Simulation summary

When the band of the O-H stretch of OH bonded to three La (7 modes per cell) on hydroxylated hexagonal La2O3(0001), with 10.0 OH per nm² (1.2 nm² cell) is calculated with rev-vdW-DF2 (remark: one of several forms of this termination), the average bond length for the stretching mode is 0.972 Å. We ran PBEsol on the band of the In-O stretch of OH bonded to Hf and In (mixed with the symmetric In-O stretch of OH bonded to three In; one mode per cell) at the reacting site after the step O-H* + HfCl4 → O-HfCl3* + HCl on In2O3(111) (bixbyite, hydroxylated, 3.4 bridging OH/nm²) (1.8 nm² supercell) (remark: the product may have lower forms) and found that its average bond length for the stretching mode is 2.180 Å. When the band of the O-H stretch of hydrogen-bonded OH bonded to Si (the lower in wavenumber of 2 such; one mode per cell) at the reacting site after the step O-H* + HfCl4 → O-HfCl3* + HCl on (10-10) surface of α-quartz SiO2 bearing 7.6 vicinal silanols per nm² (1.3 nm² supercell) is calculated with r2SCAN+rVV10 (remark: the product may have lower forms), the average bond length for the stretching mode is 0.979 Å, the Cartesian interatomic force constant along the bond is 41.5 eV/Å² and the hydrogen-bonded H···Cl separation is 2.19 Å. We ran rev-vdW-DF2 on the band of the Hf-Cl stretch of Cl bonded to Hf (one mode per cell) at the reacting site after the step HfCl4 → HfCl3* + Cl* on Ru(0001) with 0.25 ML of O in hcp hollows, (2×2) (1.0 nm² supercell) (remark: the product may have lower forms) and found that its average bond length for the stretching mode is 2.357 Å. When the band of the antisymmetric Hf-O stretch of O bonded to two Hf and Mo (mixed with the skeletal bend at Mo bonded to Cl and five O; skeletal bend at Hf bonded to seven O; one mode per cell) at the reacting site after the step O-H* + MoO2Cl2 → O-MoO2Cl* + HCl on OH-terminated monoclinic HfO2(001) (7.6 bridging OH nm⁻²) (1.1 nm² supercell) is calculated with rev-vdW-DF2 (remark: the product may have lower forms), the average bond length for the stretching mode is 2.050 Å. When the band of the antisymmetric Pt-C stretch of CH3 bonded to Pt (one mode per cell) at the reacting site after the step Pt(MeCp)Me3 → C9H15Pt* + H* (Pt(MeCp)Me3 dissociates at a C-H bond of the ring's methyl) on Ir(111), with a quarter layer of O in fcc hollows (2×2) (1.0 nm² cell) is calculated with rev-vdW-DF2 (remark: the product may have lower forms), the average bond length for the stretching mode is 2.064 Å. We ran r2SCAN+rVV10 on the band of the antisymmetric N-H stretch of weakly hydrogen-bonded NH2 bonded to two Mo (one mode per cell) at the reacting site after the step NH3 → NH2* + H* (NH3 dissociates at a bond to H) on Mo(110) bearing 0.5 ML O at threefold hollow sites in a (2×1) arrangement (1.1 nm² supercell) (remark: the product may have lower forms) and found that its average bond length for the stretching mode is 1.019 Å, its Cartesian interatomic force constant along the bond is 39.3 eV/Å² and its hydrogen-bonded H···O separation is 2.44 Å. We ran rev-vdW-DF2 on the band of the symmetric N-C stretch of CH2 bonded to C and N (mixed with the N-Si stretch of SiH2 bonded to N and O; rock of CH3 bonded to C; the lower in wavenumber of 2 such; one mode per cell) at the reacting site before the step O-SiH2(NEt2)* + H2O → O-SiH2(OH)* + HNEt2 (earlier: SiH2(NEt2)2 binds at O-H and loses NEt2 as HNEt2) on a-InGaZnO4 surface at a coverage of 6.9 OH/nm² (1.2 nm² supercell) (remark: one small patch, and a learned potential made the glass) and found that its average bond length for the stretching mode is 1.478 Å. We ran rev-vdW-DF2 on the band of the Si-H stretch of SiH bonded to three Si (3 modes per cell) at the reacting site before the step Si-H* + Hf(NEt2)4 → Si-Hf(NEt2)3* + HNEt2 on H–Si(100)(2×1) with one Si–H bond per dimer atom (1.2 nm² supercell) and found that its average bond length for the stretching mode is 1.505 Å. When the band of the symmetric N-C stretch of CH3 bonded to N (3 modes per cell) at the reacting site after the step O-H* + Hf(NMe2)4 → O-Hf(NMe2)3* + HNMe2 on β-Si3N4(0001) (OH: 6.0 nm⁻², NH: 6.0 nm⁻²) (1.5 nm² supercell) is calculated with r2SCAN+rVV10 (remark: the product may have lower forms), the average bond length for the stretching mode is 1.452 Å, the Cartesian interatomic force constant along the bond is 20.2 eV/Å² and the fraction of the band's vibrational character from the assigned motion is 69 %. We ran rev-vdW-DF2 on the band of the antisymmetric Ru-C stretch of CH2 bonded to C and Ru (mixed with the skeletal bend at C bonded to three C and Ru; torsion of CH3 bonded to C; 2 modes per cell) at the reacting site after the step Ru(dmbd)(CO)3 → Ru(dmbd)(CO)2* + CO* (dmbd = 2,3-dimethylbutadiene) on clean W(110) (1.1 nm² supercell) (remark: the product may have lower forms) and found that its average bond length for the stretching mode is 2.224 Å. When the band of the Co-C stretch of C bonded to Co, O and three Rh (mixed with the skeletal bend at Rh bonded to C, O and 9 Rh; the lower in wavenumber of 2 such; one mode per cell) at the reacting site after the step CoCp(CO)2 → Co(C5H5)(CO)* + CO* on clean Rh(111) (1.0 nm² supercell) is calculated with PBEsol (remark: the product may have lower forms), the average bond length for the stretching mode is 1.824 Å.